[r2SCAN meta-GGA] SrZn2(010) slab (Imma), terminated by Sr over Zn: work function φ = 2.7 eV